Simulation summary

## ZnAu₅Sc₆ (Cmmm)
r²SCAN results
G: 40 GPa
elastic modulus: 107 GPa